- Co₅NiB₂ (space group Pmn2₁, no. 31), point defect P_B (site 2 of 2), sublattice concentration 1/8: r²SCAN (remark: doubtful) substitutional energy -0.09 eV
- Nb6C5N (space group P-31m), neutral C interstitial, 36-atom cell, from the pure elements: optB88-vdW (remark: doubtful: it includes the strain energy of another functional's geometry) ΔE_f 4.05 eV